DFT results

a shorted capacitor of polar (Pca21) Hf0.5Zr0.5O2 (001) between N-ended TiN(111) electrodes, 8 cation planes thick, ordered alloy, rock-salt TiN strained to fit the film, abrupt single-domain model, polarization counted from cubic fluorite, with 1/2 H added for each outermost cation at its top interface by LDA on r2SCAN+rVV10 geometries (remark: not checked against measurements; an electrode reconstructed; such voltages were far off in lab checks, mostly with the wrong sign) => built-in bias from the top-minus-bottom electron barrier difference at zero electric displacement -0.33 V
wurtzite Al0.67Sc0.33N(0001) film sandwiched between Ti-terminated TiN(111) electrodes under short-circuit conditions, 8 cation planes thick, ordered alloy with zigzag chains of the rarer cation, rock-salt TiN strained to fit the film, abrupt single-domain model, with Al in place of all the outermost cations at its top interface by PBEsol on r2SCAN+rVV10 geometries (remark: not checked against measurements; the electrode is strained by up to 5.6%; such voltages were far off in lab checks, mostly with the wrong sign) => built-in bias from the top-minus-bottom electron barrier difference at zero electric displacement -0.02 V